We ran EAM (force field) on orthorhombic CoCu2Pd4Pt2 in No. 44 and found that its volume is 13.6 Å³ per atom.